Computed values

compound  space group  system  theory  remark  result
triclinic SrH$_{4}$P$_{2}$O$_{6}$  P-1, No. 2  holes  HSE06 with spin–orbit coupling  The holes are so heavy that they may hop rather than move in bands, which the calculation assumes  Seebeck coefficient at room temperature and a carrier concentration of 1e+18 cm⁻³ 767 μV/K; Seebeck coefficient at room temperature and a carrier concentration of 1e+19 cm⁻³ 569 μV/K; Seebeck coefficient at room temperature and a carrier concentration of 1e+20 cm⁻³ 371 μV/K; Seebeck coefficient at room temperature and a carrier concentration of 1e+21 cm⁻³ 176 μV/K
melilite-type MgBa$_{2}$Si$_{2}$O$_{7}$  -  conduction electrons  HSE06 with spin–orbit coupling  -  Seebeck coefficient at room temperature and a carrier concentration of 1e+18 cm⁻³ -397 μV/K; Seebeck coefficient at room temperature and a carrier concentration of 1e+19 cm⁻³ -206 μV/K; Seebeck coefficient at room temperature and a carrier concentration of 1e+20 cm⁻³ -65 μV/K
BaSrTiSe4  P21/m  electrons  r²SCAN with spin–orbit coupling  -  Seebeck coefficient at room temperature and a carrier concentration of 1e+18 cm⁻³ -600 μV/K; Seebeck coefficient at room temperature and a carrier concentration of 1e+19 cm⁻³ -402 μV/K; Seebeck coefficient at room temperature and a carrier concentration of 1e+20 cm⁻³ -206 μV/K; Seebeck coefficient at room temperature and a carrier concentration of 1e+21 cm⁻³ -39 μV/K
orthorhombic GaY$_{3}$S$_{6}$  Cmc2$_{1}$, No. 36  holes  HSE06 with spin–orbit coupling  -  Seebeck coefficient at room temperature and a carrier concentration of 1e+18 cm⁻³ 552 μV/K; Seebeck coefficient at room temperature and a carrier concentration of 1e+19 cm⁻³ 356 μV/K; Seebeck coefficient at room temperature and a carrier concentration of 1e+20 cm⁻³ 176 μV/K; Seebeck coefficient at room temperature and a carrier concentration of 1e+21 cm⁻³ 81 μV/K
fergusonite TaLuO$_{4}$  C2/c, No. 15  conduction electrons  r²SCAN with spin–orbit coupling  -  Seebeck coefficient at room temperature and a carrier concentration of 1e+18 cm⁻³ -661 μV/K; Seebeck coefficient at room temperature and a carrier concentration of 1e+19 cm⁻³ -463 μV/K; Seebeck coefficient at room temperature and a carrier concentration of 1e+20 cm⁻³ -268 μV/K; Seebeck coefficient at room temperature and a carrier concentration of 1e+21 cm⁻³ -100 μV/K
monoclinic TaCu$_{3}$TeSe$_{2}$S  Cm, No. 8  holes  r²SCAN with spin–orbit coupling  -  Seebeck coefficient at room temperature and a carrier concentration of 1e+18 cm⁻³ 427 μV/K; Seebeck coefficient at room temperature and a carrier concentration of 1e+19 cm⁻³ 237 μV/K; Seebeck coefficient at room temperature and a carrier concentration of 1e+20 cm⁻³ 102 μV/K; Seebeck coefficient at room temperature and a carrier concentration of 1e+21 cm⁻³ 57 μV/K
hexagonal CdCaGe  P-62m, No. 189  holes  r²SCAN with spin–orbit coupling  The undoped crystal's own electrons and holes change the coefficient by 10 μV/K or more up to 10²⁰ per cm³ at 300 K, up to 10²⁰ at 600 K and up to 10²⁰ at 900 K, and the second set's often at heavier doping and lower temperature too. Those values, of which some even have their sign reversed, hang on the overlap, and on giving electrons and holes the same relaxation time. r2SCAN can close a real gap. HSE06 gives these bands no gap  Seebeck coefficient at room temperature and a carrier concentration of 1e+18 cm⁻³ -21 μV/K; Seebeck coefficient at room temperature and a carrier concentration of 1e+19 cm⁻³ -18 μV/K; Seebeck coefficient at room temperature and a carrier concentration of 1e+20 cm⁻³ 1 μV/K; Seebeck coefficient at room temperature and a carrier concentration of 1e+21 cm⁻³ 20 μV/K
monoclinic Zn$_{3}$SeS$_{2}$  Cc, No. 9  conduction electrons  HSE06 with spin–orbit coupling  -  Seebeck coefficient at room temperature and a carrier concentration of 1e+18 cm⁻³ -274 μV/K; Seebeck coefficient at room temperature and a carrier concentration of 1e+19 cm⁻³ -107 μV/K; Seebeck coefficient at room temperature and a carrier concentration of 1e+20 cm⁻³ -27 μV/K